First-principles data

Li2Mn2OSe2 in I4/mmm by r²SCAN+rVV10 => ρ 4.32 g cm⁻³, atomisation energy per atom 3.99 eV per atom
Mn4FeIr3H in P4/mmm by DFT (r2SCAN) => volume per atom 12.1 Å³ per atom
FeO4P in C222_1, #20, start: r²SCAN by DFT (r²SCAN) => r2SCAN mean-field band gap underlying one-shot GW 2.47 eV
AgBr4Na in P-1, #2 by r²SCAN+rVV10 => volume per atom 28.7 Å³ per atom